Simulation summary

[r2SCAN+rVV10] PbGa2I2Br2 (C2/m): nearest neighbours (Ga–Br) = 2.90 Å, nearest neighbours (Pb–Br) = 3.00 Å, nearest neighbours (Pb–I) = 3.22 Å
[r2SCAN+rVV10] ReC2O2I2 (R-3, rhombohedral): nearest neighbours (C–O) = 1.15 Å, nearest neighbours (Re–C) = 1.90 Å, nearest neighbours (Re–I) = 2.73 Å
[r2SCAN+rVV10] C17H16HgO2S2 (P21, monoclinic): nearest neighbours (H–C) = 1.08 Å, nearest neighbours (C–O) = 1.25 Å, nearest neighbours (C–C) = 1.38 Å, nearest neighbours (C–S) = 1.73 Å, nearest neighbours (Hg–C) = 2.07 Å
[r2SCAN] ScZn3 (Cmcm, orthorhombic): nearest neighbours (Zn–Zn) = 2.50 Å, nearest neighbours (Sc–Zn) = 2.83 Å
[r2SCAN] CaAg3In2 (P63/mmc, hexagonal): nearest neighbours (Ag–In) = 2.82 Å, nearest neighbours (Ca–Ag) = 3.14 Å
[r2SCAN] Sc6MgIr5 (Immm, orthorhombic): nearest neighbours (Sc–Ir) = 2.77 Å, nearest neighbours (Sc–Mg) = 2.85 Å
[r2SCAN] Na2CaHgF6 (R3, rhombohedral): nearest neighbours (Ca–F) = 2.23 Å, nearest neighbours (Na–F) = 2.25 Å, nearest neighbours (Hg–F) = 2.27 Å
[r2SCAN] Na3LiZr2Se6 (C2/m): nearest neighbours (Zr–Se) = 2.70 Å, nearest neighbours (Li–Se) = 2.82 Å, nearest neighbours (Na–Se) = 2.91 Å